First-principles data

La4Lu in R-3m, no. 166 by r²SCAN+rVV10 -> E_form 0.02 eV atom⁻¹
La2CoGaO6 in R-3, no. 148, without spin polarization by r²SCAN+U -> bulk modulus B 195 GPa
Na3AgSn2O6 in C2/m, temperature: 300 by Boltzmann equation in PET-MAD, on a structure that the potential relaxed and DFT didn't -> directionally averaged lattice contribution to the thermal conductivity at 300 K (MLFF + BTE) 4.20 W/(m K), largest principal value of the lattice thermal conductivity tensor at 300 K (machine learning interatomic potential, phonon BTE) 5.31 W/(m K), smallest principal value of the MLIP-based BTE lattice thermal conductivity tensor at 300 K 3.18 W/(m K), ratio of κL along the most conductive direction to that along the least conductive at 300 K (Boltzmann transport, ML interatomic potential) 1.67, average lattice thermal conductivity without isotope scattering at 300 K from the Boltzmann transport equation with a machine-learned interatomic potential 4.25 W/(m K), average phonon linewidth-to-frequency ratio at 300 K from the Boltzmann transport equation with a machine-learned interatomic potential 2.0 %
LiY2Zn2 in P4/mbm by DFT (r2SCAN) -> lowest plasma energy Ep over electric-field directions 2.92 eV, solar absorption efficiency of a flat surface 38 %, plasmonic figure of merit −ε′/ε″ at 300 nm 0.00, reflectance at 300 nm 25 %, visible light transmittance of a film 10 nm thick 33 %
RuSb in Pnma, no. 62 by DFT (r2SCAN) -> density 10.00 g/cc, energy above the convex hull of competing phases 65 meV/atom, E_coh 4.57 eV atom⁻¹, electronic density of states at the Fermi level N(EF) 0.94 per eV per atom
KMnAs in P4/nmm, no. 129 by r²SCAN+rVV10 -> energy separation to the next band at the valence band maximum 0.00 eV, smallest splitting between the lowest and next conduction bands near the conduction band minimum 0.00 eV, smallest separation ΔE_min to the next band for near-edge hole states 0.00 eV
AgAuI2 in C2, no. 5 by DFT (r2SCAN) -> magnetic moment per atom 0.00 μ_B/atom
Rb2CuAlSb2 in Pmmn, no. 59 by r²SCAN+rVV10 -> atomic volume 32.6 Å3/atom